Simulation summary

r2SCAN meta-GGA predicts that an O atom (bonded to 4 Ga; 3.65 Å from the defect) at interstitial H (charge +1; as a hydroxyl; nearest metals Ga at 2.3 Å, Ga at 2.8 Å, Ga at 2.9 Å, Zn at 2.9 Å and Ga at 3.1 Å) in amorphous Ga-Zn-O with Ga:Zn = 5:1 (remark: such values missed their lab check; a learned potential made the glass) has an electric quadrupole coupling constant C_Q of the O-17 nucleus of 3.26 MHz and a quadrupolar asymmetry of 0.63. r2SCAN with semicore states gives an O atom (bonded to 1 In and 2 Ga at 1.86 to 2.08 Å) in amorphous In-Ga-O with In:Ga = 1:1 (sample 8, generated by quenching, no defect introduced) (remark: such values missed their lab check; a learned potential made the glass) an electric quadrupole coupling constant C_Q of the O-17 nucleus of 4.64 MHz.